Computed values

γ''-FeN, (1 1 0) surface plane, 16.2 Å thick film / PBEsol (remark: doubtful) / average nearest-neighbour interatomic distance: 1.784 Å / slab thickness between the outermost nuclei: 14.88 Å / shortest nearest-neighbor distance: 1.727 Å
Cs2FH5Mn [I4mm] / r2SCAN / net magnetic moment μ: 0.33 Bohr magnetons per atom